Task: estimate the scalar-relativistic MP2 result for a neutral Na atom interacting with a neutral P atom in vacuum (lowest state found, referenced to the free atoms) (remark: not checked against measurements).
Answer: interaction potential at an internuclear distance of 2.4 Å -0.900 eV

Q: What does r²SCAN+rVV10 on r²SCAN geometries give for one extra Ru atom in phosphosilicate glass whose P:Si atomic ratio is 1:8 (in the 0 charge state, mean over the most stable site of each cell) (remark: not checked against measurements; the glass is a bond-switching model)?
A: The E_sol vs. bulk Ru is 4.20 eV and the E_sol vs. isolated Ru atom is -2.47 eV.

Q: What does B2GP-PLYP-D3(BJ)//ωB97X-D3(BJ) give for the gas-phase dissociative ionization e⁻ + Rh(CO)(CNMe) → Rh(CO) + CNMe⁺ + 2 e⁻ (CNMe: methyl isocyanide) (remark: not checked against measurements)?
A: The thermochemical reaction threshold ΔE(0 K) is 13.19 eV.

Q: What does ωB97M-V//r²SCAN+rVV10 give for the reaction SiMe3(NMe2) → SiMe3* + NMe2* (dissociative adsorption) on bare hexagonal La2O3(0001) (1.20 nm² cell) (remark: not checked against measurements)?
A: The adsorption energy before reaction (negative if bound) is -1.00 eV, the energy of reaction, from isolated reactants to product is -1.14 eV and the reaction energy relative to the separated reactants, product at the best site found is -1.19 eV.